Relaxed structures from a DFT study of Ga on Si's site near the interface of Si3N4 on the polar faces of GaN

They can include metastable forms and reference structures, such as a clean host or a free molecule. Learned potentials proposed many of the starting structures, and made any amorphous part.

A periodic cell (Ga76H21N146Si49, net moment 1 μB), relaxed in r2SCAN:
292
Lattice="11.4786 0 0 -0.4415 11.4701 0 -0.2932 -0.2245 23.9293" pbc="T T T"
H 7.229 10.331 0.026
N 10.154 1.235 0.448
N 0.024 6.633 0.543
N 9.17 4.421 0.697
N 6.987 1.978 0.811
N 6.111 4.998 0.764
N 2.167 8.854 0.817
N 10.526 9.641 0.771
N 4.298 11.087 0.785
N 3.854 2.711 0.85
N 3.052 5.769 0.891
N 8.291 7.365 0.926
N 5.255 8.081 0.902
N 1.675 0.463 1.014
N 0.742 3.556 0.988
N 7.411 10.412 1.015
Ga 8.734 2.517 1.237
Ga 10.123 7.829 1.338
Ga 9.22 10.987 1.317
Ga 0.317 1.75 1.424
Ga 5.697 3.194 1.415
Ga 10.94 4.887 1.436
Ga 4.742 6.265 1.429
Ga 1.769 7.013 1.361
Ga 0.819 10.113 1.383
Ga 6.536 0.286 1.455
Ga 3.456 0.932 1.491
Ga 2.558 4.076 1.471
Ga 7.831 5.571 1.459
Ga 3.916 9.335 1.499
Ga 6.991 8.622 1.559
N 8.795 2.51 3.275
N 10.101 7.858 3.307
N 0.814 10.139 3.339
N 9.213 10.943 3.299
N 6.527 0.203 3.407
N 3.467 0.949 3.42
N 0.35 1.725 3.38
N 5.651 3.268 3.378
N 2.572 4.005 3.427
N 10.95 4.848 3.369
N 7.864 5.558 3.384
N 4.808 6.324 3.397
N 1.683 7.098 3.352
N 3.903 9.369 3.416
N 6.995 8.62 3.465
Ga 1.679 0.454 4.025
Ga 10.07 1.238 4.013
Ga 7.012 2.005 3.965
Ga 3.901 2.75 4.045
Ga 0.796 3.525 4.001
Ga 9.199 4.276 3.992
Ga 6.096 5.038 4.031
Ga 3.017 5.811 3.987
Ga -0.062 6.611 4.026
Ga 8.345 7.341 4.018
Ga 2.122 8.86 4.023
Ga 10.517 9.653 3.973
Ga 7.449 10.43 4.012
Ga 5.226 8.086 4.065
Ga 4.347 11.155 4.07
N 7.003 1.99 5.936
N 9.206 4.278 5.944
N 10.529 9.653 5.931
N 1.686 0.457 5.977
N 10.086 1.226 5.97
N 3.899 2.743 5.99
N 0.803 3.512 5.96
N 6.109 5.037 5.97
N 3.016 5.81 5.954
N -0.071 6.59 5.972
N 8.339 7.35 5.959
N 5.222 8.101 5.997
N 2.123 8.882 5.968
N 7.451 10.418 5.962
N 4.339 11.163 6.006
Ga 6.559 0.213 6.608
Ga 3.446 0.969 6.638
Ga 0.374 1.737 6.635
Ga 8.756 2.498 6.598
Ga 5.672 3.247 6.602
Ga 2.571 4.028 6.607
Ga 10.973 4.793 6.595
Ga 7.879 5.558 6.572
Ga 4.778 6.303 6.607
Ga 1.707 7.089 6.6
Ga 10.098 7.883 6.607
Ga 7 8.628 6.583
Ga 3.89 9.374 6.62
Ga 0.804 10.15 6.636
Ga 9.212 10.912 6.618
N 8.756 2.498 8.547
N 10.99 4.792 8.547
N 7.877 5.568 8.507
N 1.715 7.092 8.539
N 6.994 8.629 8.525
N 6.545 0.196 8.566
N 3.443 0.968 8.587
N 0.386 1.729 8.603
N 5.665 3.238 8.55
N 2.575 4.02 8.563
N 4.786 6.29 8.552
N 10.106 7.909 8.554
N 3.888 9.359 8.555
N 0.813 10.149 8.599
N 9.213 10.909 8.575
Ga 9.203 4.303 9.135
Ga -0.057 6.603 9.143
Ga 8.332 7.356 9.128
Ga 5.232 8.084 9.147
Ga 10.083 1.228 9.204
Ga 6.99 1.98 9.198
Ga 3.895 2.753 9.226
Ga 0.831 3.516 9.249
Ga 6.126 5.019 9.165
Ga 3.011 5.802 9.205
Ga 2.132 8.86 9.232
Ga 7.441 10.399 9.196
Ga 4.317 11.142 9.186
Ga 1.704 0.444 9.293
Ga 10.543 9.681 9.296
N 8.345 7.376 11.04
N 10.062 1.241 11.141
N 9.197 4.34 11.056
N 6.141 4.983 11.114
N 3.005 5.801 11.148
N -0.06 6.634 11.06
N 5.245 8.046 11.08
N 4.276 11.093 11.119
N 6.992 1.96 11.163
N 3.895 2.756 11.177
N 0.827 3.526 11.244
N 2.146 8.831 11.184
N 7.429 10.394 11.161
N 1.715 0.426 11.27
N 10.553 9.742 11.323
Ga 6.475 0.155 11.724
Ga 8.773 2.564 11.703
Ga 10.96 4.867 11.659
Ga 7.871 5.622 11.723
Ga 4.796 6.25 11.711
Ga 10.092 7.896 11.738
Ga 6.999 8.586 11.708
Ga 5.667 3.216 11.784
Ga 1.675 7.049 11.821
Ga 3.932 9.281 11.759
Ga 3.487 0.963 11.873
Ga 0.35 1.71 11.859
Ga 2.604 4.051 11.931
Ga 9.126 10.999 11.879
Ga 0.93 10.101 12.018
H 3.744 1.111 13.449
H 0.207 1.513 13.395
N 6.104 -0.007 13.555
N 8.948 2.945 13.553
N 10.796 5.193 13.589
N 8.084 5.77 13.638
N 5.015 6.096 13.604
N 10.001 7.813 13.633
N 6.988 8.277 13.594
N 1.405 7.118 13.741
N 4.063 8.675 13.744
N 2.955 4.269 13.802
N 9.03 -0.016 13.933
N 5.583 3.127 13.87
H -0.013 4.527 14.008
N 1.571 9.805 13.957
H 6.555 3.378 14.089
Si 9.153 4.566 14.088
H 4.265 9.611 14.131
Si 8.404 7.413 14.154
Si 5.5 7.604 14.197
Si -0.215 6.828 14.269
Si 4.56 4.642 14.361
H 0.452 2.65 14.453
Si 2.387 8.326 14.483
H 9.328 10.957 14.485
Si 5.608 1.323 14.59
Si 6.964 11.165 14.622
Si 8.842 1.706 14.713
N 0.555 3.391 15.151
N 7.265 1.365 15.284
Si 2.179 3.895 15.271
Si 0.898 10.586 15.251
N 1.525 0.793 15.5
N 10.673 10.632 15.674
N 3.372 2.727 15.848
N 9.209 4.316 15.753
N 4.662 0.451 15.91
N 10.104 1.824 15.906
N 5.7 7.64 15.905
N 8.473 7.848 15.859
N 6.597 10.167 15.932
N -0.384 6.773 16.016
N 4.713 4.82 16.09
Si 10.62 3.446 16.178
N 2.809 8.029 16.167
Si -0.098 0.791 16.281
Si 3.021 1.165 16.279
H 9.05 5.103 16.369
N 1.957 5.244 16.399
Si 7.044 8.58 16.445
Si 9.809 7.568 16.901
Si 4.381 7.915 16.9
N 1.291 10.012 16.891
Si 5.279 10.857 16.929
Si 4.543 3.328 16.984
H 6.442 2.062 17.087
Si 3.451 5.379 17.207
Si 0.505 5.737 17.158
Si -0.362 10.182 17.295
N 4.252 9.565 17.525
N 11.082 4.188 17.619
Si 2.516 9.156 17.599
N 5.704 2.357 17.73
H 6.819 6.026 17.835
N 2.581 1.34 17.923
N 10.303 8.901 17.936
N -0.137 0.3 18
N 9.404 6.414 18.088
N 4.076 6.684 18.095
N 6.847 0.113 18.187
N 3.496 3.984 18.201
N 7.09 8.759 18.154
H 2.042 0.596 18.338
N 0.607 6.739 18.586
H 8.742 2.117 18.657
Si 7.933 5.972 18.795
Si 2.694 2.704 18.948
Si 7.372 10.353 18.89
N 9.651 2.186 19.109
Si 10.061 3.868 19.062
Si 5.892 1.273 19.173
N 2.12 8.834 19.33
Si 10.373 0.672 19.417
N 8.358 4.413 19.352
Si 10.575 6.487 19.377
N 8.985 10.66 19.501
Si 10.109 9.279 19.639
Si 6.51 8.106 19.713
Si 4.276 6.261 19.821
Si 1.608 7.258 19.94
N 4.995 -0.12 19.968
N 1.365 3.005 20.032
N 3.897 2.232 20.064
N 10.947 4.95 20.071
N 5.418 4.883 20.167
N 7.501 6.842 20.245
N 2.578 5.86 20.258
N 9.898 7.753 20.313
N 4.901 7.904 20.267
N 6.653 9.725 20.326
N 6.427 2.463 20.398
N 2.166 0.286 20.493
Si 7.108 4.044 20.452
Si 1.149 4.647 20.635
N -0.025 9.882 20.58
Si 1.726 10.037 20.575
Si 3.799 0.696 20.802
Si 4.907 3.343 20.762
Si 4.787 9.693 20.808
N 10.998 0.928 21.143
Si 1.16 1.55 21.087
H -0.385 10.701 21.09
Si 8.703 7.341 21.472
H 0.156 8.243 21.502
N 0.703 7.385 21.552
N 3.137 9.844 21.692
Si 7.263 10.044 21.927
N 8.342 0.232 22.143
N 7.289 4.375 22.186
N 0.843 4.879 22.302
N 8.218 8.71 22.339
H 7.52 0.802 22.373
N 9.853 2.995 22.426
N 4.488 3.619 22.409
N 9.544 6.004 22.36
N 5.536 10.078 22.424
N 4.149 0.911 22.472
Si 9.735 1.271 22.452
N 1.754 2.122 22.588
H 5.355 6.138 22.58
Si -0.147 6.216 22.628
Si 8.896 4.391 22.833
Si 5.722 4.752 22.937
Ga 0.291 3.292 23.039
Si 4.071 10.792 22.956
Si 3.449 2.36 23.052
H 1.939 8.611 23.724
H 10.139 9.385 23.68
H 7.947 7.302 23.843
H 5 7.909 23.811

A periodic cell (Ga76H21N146Si49, charge -1), relaxed in HSE06:
292
Lattice="11.4786 0 0 -0.4415 11.4701 0 -0.2932 -0.2245 23.9293" pbc="T T T"
H 7.236 10.317 0.029
N 10.15 1.232 0.443
N 0.02 6.624 0.536
N 9.172 4.417 0.692
N 6.991 1.971 0.839
N 3.85 2.701 0.842
N 6.114 4.989 0.764
N 2.158 8.846 0.847
N 10.53 9.631 0.801
N 4.301 11.078 0.777
N 1.675 0.42 0.898
N 3.049 5.76 0.921
N 8.295 7.359 0.934
N 5.257 8.075 0.915
N 0.748 3.533 0.985
N 7.411 10.405 1.017
Ga 8.746 2.503 1.233
Ga 10.131 7.828 1.346
Ga 9.227 10.98 1.316
Ga 0.392 1.676 1.388
Ga 5.683 3.177 1.41
Ga 10.95 4.863 1.427
Ga 4.742 6.257 1.432
Ga 1.765 7.012 1.364
Ga 0.832 10.17 1.407
Ga 6.524 0.274 1.452
Ga 3.371 0.899 1.455
Ga 2.558 4.056 1.47
Ga 7.834 5.562 1.458
Ga 3.907 9.334 1.5
Ga 6.993 8.617 1.564
N 8.795 2.503 3.278
N 10.097 7.844 3.318
N 9.211 10.934 3.306
N 6.526 0.192 3.41
N 3.473 0.941 3.415
N 0.345 1.72 3.379
N 5.649 3.261 3.38
N 2.572 3.992 3.432
N 10.95 4.839 3.365
N 7.863 5.549 3.385
N 4.81 6.316 3.404
N 1.681 7.084 3.363
N 3.902 9.36 3.422
N 0.807 10.11 3.383
N 6.996 8.611 3.472
Ga 7.011 1.996 3.949
Ga 1.678 0.442 3.991
Ga 10.08 1.232 4.003
Ga 3.898 2.728 4.034
Ga 0.793 3.504 3.988
Ga 9.201 4.266 3.985
Ga 6.095 5.027 4.026
Ga 3.015 5.797 3.977
Ga -0.063 6.599 4.024
Ga 8.345 7.331 4.017
Ga 2.115 8.851 4.028
Ga 10.52 9.642 3.979
Ga 7.45 10.425 4.008
Ga 5.223 8.081 4.063
Ga 4.338 11.154 4.06
N 7.002 1.983 5.933
N 9.205 4.272 5.944
N 10.52 9.644 5.944
N 1.685 0.45 5.972
N 10.082 1.218 5.971
N 3.899 2.736 5.99
N 0.802 3.507 5.959
N 6.109 5.029 5.971
N 3.016 5.802 5.954
N -0.073 6.582 5.976
N 8.337 7.341 5.963
N 5.222 8.093 6
N 2.126 8.87 5.98
N 7.448 10.41 5.965
N 4.339 11.154 6.007
Ga 6.555 0.207 6.598
Ga 3.442 0.96 6.625
Ga 0.375 1.728 6.618
Ga 8.755 2.49 6.588
Ga 5.669 3.238 6.592
Ga 2.57 4.019 6.594
Ga 10.974 4.784 6.589
Ga 7.878 5.55 6.566
Ga 4.776 6.295 6.599
Ga 1.707 7.079 6.596
Ga 10.096 7.875 6.604
Ga 6.999 8.622 6.578
Ga 3.889 9.367 6.615
Ga 0.803 10.146 6.62
Ga 9.209 10.907 6.614
N 8.753 2.495 8.544
N 5.663 3.234 8.547
N 10.987 4.787 8.546
N 7.875 5.563 8.506
N 4.784 6.285 8.55
N 1.713 7.084 8.54
N 6.992 8.625 8.525
N 6.544 0.192 8.564
N 3.443 0.962 8.582
N 0.384 1.725 8.597
N 2.573 4.015 8.559
N 10.103 7.901 8.556
N 3.888 9.353 8.556
N 0.811 10.143 8.595
N 9.209 10.905 8.577
Ga 9.201 4.298 9.128
Ga -0.058 6.597 9.138
Ga 8.33 7.351 9.122
Ga 5.23 8.078 9.141
Ga 10.082 1.225 9.192
Ga 6.989 1.976 9.189
Ga 3.893 2.747 9.214
Ga 0.83 3.511 9.237
Ga 6.124 5.014 9.158
Ga 3.009 5.796 9.198
Ga 2.129 8.855 9.221
Ga 7.438 10.395 9.191
Ga 4.316 11.138 9.178
Ga 1.701 0.438 9.278
Ga 10.541 9.676 9.286
N 8.341 7.373 11.037
N 10.06 1.24 11.134
N 9.197 4.338 11.053
N 6.14 4.979 11.11
N 3.003 5.8 11.145
N -0.062 6.631 11.058
N 5.244 8.042 11.078
N 4.278 11.087 11.115
N 6.99 1.96 11.157
N 3.893 2.753 11.17
N 0.827 3.526 11.235
N 2.143 8.829 11.178
N 7.426 10.392 11.162
N 1.712 0.422 11.257
N 10.55 9.739 11.32
Ga 6.474 0.156 11.72
Ga 8.772 2.562 11.696
Ga 10.959 4.864 11.652
Ga 7.87 5.619 11.717
Ga 4.796 6.247 11.706
Ga 10.088 7.892 11.732
Ga 6.997 8.582 11.703
Ga 3.929 9.276 11.748
Ga 0.351 1.709 11.843
Ga 5.663 3.213 11.775
Ga 1.672 7.049 11.815
Ga 3.484 0.958 11.86
Ga 2.604 4.05 11.922
Ga 9.125 10.999 11.866
Ga 0.927 10.101 12.007
H 3.72 1.103 13.44
H 0.21 1.516 13.385
N 8.949 2.949 13.545
N 6.111 0.018 13.554
N 10.798 5.194 13.584
N 8.086 5.768 13.631
N 5.018 6.092 13.6
N 9.993 7.808 13.627
N 6.983 8.27 13.59
N 1.396 7.128 13.736
N 4.057 8.672 13.737
N 2.95 4.278 13.796
N 9.03 -0.003 13.935
N 5.579 3.126 13.87
H -0.015 4.531 14.009
N 1.565 9.809 13.953
H 6.548 3.383 14.086
Si 9.158 4.568 14.078
H 4.263 9.603 14.125
Si 8.399 7.409 14.151
Si 5.496 7.601 14.191
Si -0.222 6.831 14.264
Si 4.552 4.641 14.358
H 0.463 2.652 14.462
Si 2.381 8.333 14.478
H 9.328 10.975 14.487
Si 5.62 1.341 14.595
Si 6.966 11.184 14.623
Si 8.85 1.716 14.711
N 0.561 3.399 15.15
Si 0.901 10.594 15.249
N 7.273 1.378 15.286
Si 2.181 3.912 15.271
N 1.532 0.8 15.497
N 9.211 4.318 15.741
N 10.68 10.648 15.67
N 3.374 2.742 15.837
N 4.669 0.472 15.901
N 10.117 1.835 15.895
N 5.697 7.651 15.896
N 8.468 7.853 15.853
N 6.595 10.178 15.925
N -0.392 6.78 16.007
N 4.703 4.831 16.084
Si 10.623 3.457 16.171
N 2.808 8.039 16.161
Si -0.086 0.803 16.279
Si 3.029 1.181 16.272
H 9.051 5.102 16.359
N 1.951 5.255 16.399
Si 7.04 8.591 16.435
Si 9.806 7.577 16.896
Si 4.38 7.928 16.892
N 1.29 10.02 16.883
Si 5.281 10.872 16.925
Si 4.537 3.34 16.979
H 6.435 2.066 17.082
Si 3.445 5.392 17.203
Si 0.492 5.747 17.155
Si -0.36 10.197 17.293
N 4.246 9.579 17.504
N 11.073 4.21 17.607
Si 2.515 9.162 17.591
N 5.694 2.363 17.717
H 6.821 6.045 17.83
N 2.589 1.358 17.909
N 10.299 8.914 17.924
N -0.132 0.314 17.993
N 9.405 6.425 18.083
N 4.075 6.698 18.085
N 7.084 8.776 18.144
N 6.832 0.128 18.179
N 3.501 3.999 18.195
H 2.067 0.61 18.337
N 0.601 6.756 18.575
H 8.71 2.143 18.757
Si 7.935 5.986 18.792
Si 2.699 2.717 18.941
Si 7.365 10.371 18.881
N 9.664 2.207 19.092
Si 10.063 3.888 19.052
Si 5.866 1.292 19.169
N 8.358 4.428 19.347
N 2.12 8.844 19.317
Si 10.383 0.691 19.419
Si 10.574 6.508 19.376
N 8.983 10.681 19.48
Si 10.103 9.299 19.626
Si 6.509 8.121 19.705
Si 4.276 6.275 19.812
Si 1.603 7.27 19.93
N 4.993 -0.108 19.956
N 3.913 2.236 20.045
N 1.357 3.028 19.987
N 10.947 4.97 20.058
N 5.416 4.897 20.166
N 2.576 5.877 20.241
N 7.498 6.853 20.235
N 9.886 7.775 20.303
N 4.901 7.92 20.251
N 6.653 9.739 20.314
N 6.429 2.484 20.379
Si 7.105 4.067 20.448
N 2.167 0.303 20.471
Si 1.147 4.66 20.623
N -0.024 9.901 20.553
Si 1.727 10.055 20.559
Si 3.797 0.7 20.804
Si 4.911 3.351 20.762
Si 4.785 9.714 20.799
N 11.01 0.943 21.135
Si 1.174 1.582 21.072
H -0.376 10.72 21.067
N 0.686 7.394 21.524
Si 8.695 7.352 21.466
H 0.144 8.252 21.469
N 3.14 9.868 21.667
Si 7.259 10.054 21.92
N 8.354 0.233 22.133
N 7.297 4.379 22.179
H 7.533 0.81 22.339
N 0.834 4.898 22.285
N 9.539 6.014 22.349
N 8.198 8.712 22.33
N 9.867 2.997 22.428
N 4.505 3.617 22.406
N 5.531 10.091 22.405
N 4.153 0.919 22.465
Si 9.749 1.271 22.471
N 1.791 2.198 22.52
H 5.362 6.131 22.582
Si -0.157 6.224 22.617
Si 8.906 4.388 22.83
Si 5.731 4.744 22.939
Si 3.441 2.366 23.043
Ga 0.319 3.3 23.036
Si 4.066 10.802 22.953
H 10.177 9.393 23.711
H 5.003 7.901 23.826
H 1.917 8.629 23.757
H 7.956 7.295 23.853

A periodic cell (Ga76H21N146Si49, net moment 1 μB), relaxed in HSE06:
292
Lattice="11.4786 0 0 -0.4415 11.4701 0 -0.2932 -0.2245 23.9293" pbc="T T T"
H 7.263 10.303 0.027
N 10.169 1.231 0.433
N 0.027 6.62 0.531
N 9.203 4.39 0.646
N 6.999 1.955 0.819
N 3.868 2.692 0.848
N 6.129 4.98 0.758
N 2.168 8.838 0.844
N 10.541 9.628 0.797
N 4.306 11.069 0.776
N 1.686 0.415 0.881
N 3.059 5.749 0.905
N 8.311 7.347 0.926
N 5.267 8.066 0.91
N 0.77 3.53 1.015
N 7.422 10.395 1.016
Ga 8.736 2.485 1.258
Ga 9.234 10.958 1.332
Ga 0.417 1.666 1.408
Ga 5.699 3.166 1.415
Ga 10.97 4.868 1.433
Ga 4.75 6.253 1.434
Ga 1.781 7.007 1.368
Ga 10.141 7.828 1.355
Ga 0.847 10.165 1.409
Ga 6.527 0.261 1.452
Ga 3.382 0.888 1.461
Ga 2.597 4.053 1.504
Ga 7.842 5.555 1.451
Ga 3.917 9.324 1.502
Ga 7.001 8.604 1.565
N 8.805 2.498 3.271
N 10.108 7.84 3.317
N 9.221 10.931 3.305
N 6.535 0.186 3.405
N 3.48 0.935 3.415
N 0.355 1.715 3.38
N 5.662 3.253 3.376
N 2.586 3.988 3.446
N 10.958 4.834 3.361
N 7.879 5.538 3.369
N 4.82 6.309 3.399
N 1.692 7.076 3.359
N 3.911 9.353 3.421
N 0.818 10.107 3.379
N 7.006 8.603 3.468
Ga 1.689 0.435 4.004
Ga 10.091 1.226 4.011
Ga 7.017 1.987 3.96
Ga 3.912 2.719 4.044
Ga 0.804 3.5 3.998
Ga 9.212 4.261 3.992
Ga 6.106 5.02 4.026
Ga 3.027 5.796 3.993
Ga -0.052 6.596 4.029
Ga 8.355 7.325 4.018
Ga 2.125 8.846 4.03
Ga 10.532 9.638 3.986
Ga 7.456 10.418 4.013
Ga 5.232 8.075 4.065
Ga 4.347 11.146 4.064
N 7.01 1.979 5.933
N 9.212 4.267 5.941
N 10.527 9.641 5.944
N 1.692 0.447 5.975
N 10.089 1.216 5.97
N 3.907 2.732 5.992
N 0.808 3.504 5.96
N 6.118 5.025 5.966
N 3.023 5.8 5.958
N -0.066 6.578 5.974
N 8.344 7.335 5.959
N 5.229 8.088 5.998
N 2.132 8.866 5.978
N 7.455 10.406 5.963
N 4.346 11.15 6.006
Ga 6.561 0.201 6.603
Ga 3.45 0.956 6.631
Ga 0.381 1.725 6.626
Ga 8.762 2.486 6.594
Ga 5.677 3.236 6.597
Ga 2.578 4.015 6.601
Ga 10.98 4.781 6.594
Ga 7.885 5.546 6.57
Ga 4.785 6.292 6.604
Ga 1.714 7.078 6.601
Ga 10.102 7.871 6.607
Ga 7.005 8.617 6.58
Ga 3.896 9.363 6.618
Ga 0.81 10.142 6.627
Ga 9.215 10.903 6.618
N 8.758 2.494 8.544
N 5.668 3.233 8.547
N 10.991 4.786 8.546
N 7.879 5.562 8.505
N 1.716 7.083 8.541
N 6.996 8.623 8.523
N 6.548 0.19 8.564
N 3.447 0.96 8.584
N 0.388 1.723 8.599
N 2.577 4.014 8.56
N 4.789 6.283 8.55
N 10.107 7.9 8.555
N 3.892 9.351 8.556
N 0.815 10.142 8.596
N 9.213 10.904 8.577
Ga 9.205 4.297 9.131
Ga -0.055 6.597 9.14
Ga 8.333 7.351 9.124
Ga 5.234 8.077 9.142
Ga 10.086 1.224 9.196
Ga 6.992 1.975 9.192
Ga 3.897 2.746 9.217
Ga 0.834 3.51 9.241
Ga 6.128 5.013 9.16
Ga 3.013 5.795 9.2
Ga 2.133 8.854 9.224
Ga 7.442 10.393 9.192
Ga 4.32 11.136 9.18
Ga 1.706 0.437 9.283
Ga 10.545 9.675 9.287
N 8.342 7.375 11.037
N 10.061 1.242 11.135
N 9.197 4.339 11.054
N 6.14 4.981 11.11
N 3.004 5.801 11.145
N -0.062 6.633 11.059
N 5.244 8.043 11.078
N 4.279 11.088 11.115
N 6.991 1.96 11.158
N 3.895 2.754 11.172
N 0.827 3.527 11.236
N 2.143 8.83 11.179
N 7.427 10.393 11.161
N 1.715 0.424 11.262
N 10.551 9.74 11.318
Ga 6.474 0.156 11.718
Ga 8.772 2.563 11.696
Ga 10.96 4.866 11.651
Ga 7.869 5.621 11.714
Ga 4.796 6.247 11.705
Ga 10.088 7.895 11.731
Ga 6.996 8.584 11.703
Ga 3.929 9.277 11.747
Ga 0.351 1.711 11.845
Ga 5.664 3.214 11.775
Ga 1.673 7.05 11.815
Ga 3.488 0.959 11.86
Ga 2.604 4.051 11.92
Ga 9.125 11 11.864
Ga 0.926 10.103 12.005
H 3.74 1.113 13.444
H 0.208 1.52 13.388
N 8.944 2.953 13.546
N 6.104 0.015 13.551
N 10.794 5.2 13.584
N 8.081 5.774 13.629
N 5.014 6.093 13.6
N 9.989 7.815 13.627
N 6.978 8.276 13.592
N 1.393 7.131 13.736
N 4.053 8.674 13.738
N 2.946 4.279 13.796
N 9.022 0.002 13.936
N 5.573 3.129 13.87
H -0.019 4.538 14.006
N 1.56 9.814 13.954
H 6.542 3.384 14.09
Si 9.152 4.574 14.072
Si 8.395 7.414 14.146
H 4.26 9.607 14.123
Si 5.491 7.603 14.188
Si -0.225 6.837 14.259
Si 4.549 4.643 14.356
H 0.455 2.659 14.452
Si 2.376 8.338 14.475
H 9.319 10.979 14.486
Si 5.606 1.34 14.584
Si 6.958 11.187 14.62
Si 8.838 1.719 14.708
N 0.555 3.399 15.148
Si 0.895 10.6 15.247
N 7.26 1.38 15.283
Si 2.175 3.913 15.266
N 1.525 0.807 15.496
N 9.204 4.327 15.738
N 10.673 10.655 15.672
N 3.365 2.745 15.841
N 4.659 0.472 15.9
N 10.104 1.84 15.898
N 5.69 7.653 15.897
N 8.463 7.861 15.851
N 6.586 10.183 15.924
N -0.395 6.79 16.008
N 4.697 4.832 16.084
Si 10.614 3.462 16.158
N 2.797 8.046 16.163
Si -0.093 0.813 16.269
Si 3.022 1.182 16.27
H 9.051 5.117 16.348
N 1.942 5.256 16.398
Si 7.032 8.596 16.428
Si 9.803 7.589 16.889
Si 4.371 7.933 16.888
N 1.285 10.034 16.887
Si 5.271 10.874 16.918
Si 4.53 3.342 16.977
H 6.42 2.061 17.074
Si 0.485 5.753 17.147
Si 3.438 5.393 17.197
Si -0.365 10.208 17.291
N 4.241 9.581 17.511
N 11.063 4.215 17.599
Si 2.508 9.17 17.587
N 5.685 2.363 17.716
H 6.802 6.064 17.816
N 2.583 1.356 17.912
N 10.297 8.924 17.927
N -0.144 0.327 17.994
N 9.396 6.436 18.078
N 4.062 6.701 18.083
N 7.082 8.78 18.14
N 6.829 0.13 18.177
N 3.494 4.003 18.197
H 2.056 0.609 18.334
N 0.588 6.744 18.584
H 8.695 2.147 18.745
Si 7.921 6.001 18.771
Si 2.691 2.718 18.935
Si 7.356 10.374 18.876
Si 10.039 3.9 19.019
N 9.639 2.22 19.111
Si 5.865 1.291 19.16
N 8.336 4.437 19.321
N 2.097 8.852 19.317
Si 10.364 0.701 19.402
Si 10.556 6.511 19.372
N 8.973 10.693 19.491
Si 10.094 9.309 19.622
Si 6.494 8.124 19.692
Si 4.26 6.28 19.801
Si 1.591 7.277 19.927
N 4.982 -0.104 19.951
N 1.341 3.031 19.982
N 3.887 2.243 20.06
N 10.911 4.961 20.062
N 5.401 4.901 20.162
N 2.561 5.88 20.24
N 7.486 6.857 20.225
N 4.888 7.922 20.245
N 9.879 7.785 20.301
N 6.643 9.739 20.309
N 6.417 2.491 20.371
Si 7.076 4.082 20.414
N 2.153 0.31 20.485
Si 1.132 4.667 20.597
N -0.041 9.92 20.564
Si 1.716 10.061 20.563
Si 3.792 0.702 20.805
Si 4.899 3.352 20.757
Si 4.771 9.714 20.79
Si 1.182 1.602 21.075
H -0.395 10.712 21.105
N 10.983 1.006 21.163
Si 8.678 7.367 21.447
N 0.676 7.402 21.527
H 0.132 8.259 21.473
N 3.128 9.871 21.664
Si 7.235 10.034 21.918
N 8.347 0.205 22.159
N 7.292 4.394 22.154
N 0.812 4.905 22.262
N 9.535 6.034 22.34
N 8.184 8.705 22.334
H 7.542 0.782 22.422
N 4.515 3.616 22.408
N 5.519 10.075 22.401
N 4.171 0.912 22.463
Si 9.759 1.171 22.519
N 1.83 2.197 22.519
N 9.88 2.973 22.525
H 5.362 6.135 22.582
Si -0.155 6.241 22.621
Si 8.867 4.476 22.819
Si 5.726 4.748 22.936
Si 4.062 10.791 22.954
Si 3.478 2.356 23.052
Ga 0.463 3.332 23.095
H 10.186 9.387 23.708
H 7.969 7.3 23.848
H 5.011 7.894 23.822
H 1.928 8.621 23.754
